First-principles data

Within r2SCAN meta-GGA, InCuSn2 (P4/mmm) (remark: doubtful) is found to have an average Fermi velocity of 10.58 10⁵ m/s. In2MnS2Se2 (P1) (with the lattice vectors of MnGa2S2Se2) was studied in M08-HX, where its calculated band gap E_g equals 4.4 eV. Within GGA-PBEsol, Mg2KRbP2 (P4mm) is found to have an E_form of -0.6 eV per atom. Within HSE06 hybrid DFT, BaSr2CaSe4 (P2/m) (-3% uniaxial strain along [100], other dimensions held) is found to have a calculated direct gap E_g,dir of 2.817 eV and a uniaxial normal stress (compression negative) of -2.536 GPa. KInP2S6 (Imm2) was studied in GGA-PBEsol, where its average high-frequency dielectric constant equals 6.066 and its n_avg (long-wavelength limit, mean over directions) equals 2.463. Hf3Se4Te2 (P-3m1) was studied in SCAN+rVV10, where its near-Fermi-level density of states (DOS, window half-width ≈ 0.2 eV) equals 0.161 states/eV per atom. Within GGA-PBEsol, PbSi5 (Imm2) is found to have an E_form of 0.2 eV per atom. Si4C3Ge (P-43m) ((001) plane strained biaxially by +1%, remaining dimensions unchanged) was studied in PET-OMAD-S (machine-learned potential), where its E_strain equals 2.860 meV per atom and its average in-plane stress (tensile positive) equals 3.550 GPa. Within SCAN0, K2SrCd2S4 (C2/m) is found to have a calculated direct gap E_g,dir of 3.592 eV. Ga7P2As3Sb2 (R3m) (with the lattice vectors of In7P2As3Sb2) was studied in BLYP, where its calculated band gap E_g equals 0.0 eV. Within r2SCAN+D3(BJ), Al3In2As3P2 (Imm2) is found to have a calculated direct gap E_g,dir of 1.589 eV. CdAsO2Cl (P21/m) was studied in r2SCAN meta-GGA, where its mean atomic volume equals 17 Å³/atom. Within r2SCAN meta-GGA, Ni5Zr (Cmmm) is found to have a min. optical phonon freq. at Γ (imag. as negative) of 134.6 cm^-1. Within PET-OMat-S (machine-learned potential), Hg2STe (Pmn21) (P = 1.5 GPa) is found to have a mean atomic volume of 31 Å³/atom. Cu3CaGe (P4mm) was studied in r2SCAN meta-GGA, where its calculated density equals 5.955 g cm⁻³, its average distance from each atom to its closest neighbor equals 2.534 Å, its lattice constant a equals 4.182 Å, its cell parameter along the c axis equals 4.838 Å and its mean first-shell distance ⟨R⟩ for the Cu site equals 2.676 Å. NiMg2O3 (Immm) (-1.5% strain along [100], no Poisson relaxation) was studied in r2SCAN meta-GGA, where its max. Γ phonon freq. (computed cell) equals 578.8 cm^-1, its highest spin magnetic moment among all atomic sites equals 1.633 μ_B, its E_strain equals 2.367 meV per atom and its uniaxial normal stress (compression negative) equals -5.592 GPa. Within GGA-PBEsol, Mn2SrF6 (P-31m) (remark: without LO-TO splitting) is found to have a highest Γ-point phonon frequency of 414 cm^-1. Within r2SCAN+D3(BJ), GaInS2 (R3m) (uniaxial strain ∥ [0001]: +0.5%) is found to have a lattice constant a of 3.718 Å, a cell parameter along the c axis of 48.05 Å, a calculated density of 4.307 g cm⁻³, an average distance from each atom to its closest neighbor of 2.428 Å, a minimum first-shell coordination distance d_min of Ga of 2.369 Å and a longest Ga bond length in the first coordination shell of 2.441 Å. Sn2Si2Ge3C (Cmm2) was studied in GGA-PBEsol, where its near-Fermi-level density of states (DOS, window half-width ≈ 0.4 eV) equals 0.210 states/eV per atom, its arithmetic mean of the Voigt and Reuss shear moduli equals 35.13 GPa, its isotropic Young's modulus in the Voigt–Reuss–Hill (VRH) scheme equals 91.60 GPa, its max. Γ phonon freq. (computed cell) equals 565.6 cm^-1, its Voigt-Reuss-Hill Poisson ratio ν_VRH equals 0.304 and its Vickers hardness (empirical model) equals 5.305 GPa. Pt3Ti5 (Im-3m) was studied in PET-OMAD-S (machine-learned potential), where its min. optical phonon freq. at Γ (imag. as negative) equals -46.48 cm^-1. MgZnCd2STe3 (Pm) was studied in PET-MAD-S 1.6+D3(BJ) (machine-learned potential), where its E_form equals -0.7 eV per atom. Ca2LaAgF8 (I4/mmm) was studied in HSE06+BSE (remark: doubtful), where its electron–hole binding energy of the lowest direct excitonic state equals 2.182 eV and its n_BSE(589 nm) equals 1.575. Within DFT-LDA, Rb2PdH6 (Fm-3m) is found to have a Voigt-Reuss-Hill Poisson ratio ν_VRH of 0.317, a polycrystalline longitudinal sound velocity of 2.956 km s⁻¹, a transverse elastic wave velocity in the polycrystal of 1.531 km s⁻¹ and a Debye temperature Θ_D from the average sound velocity of 204.0 K. Within r2SCAN+D3(BJ), wurtzite-derived ZnSiN2 ((001) plane strained biaxially by +1%, remaining dimensions unchanged) is found to have a min. optical phonon freq. at Γ (imag. as negative) of 143.9 cm^-1, an average high-frequency dielectric constant of 4.806 and a n_avg (long-wavelength limit, mean over directions) of 2.192. When ZnSiN2 (Pna21) is measured, the refractive index is 2.18 (film, at 676.4 nm, in the basal plane, TM guided mode, assumed to be n_y).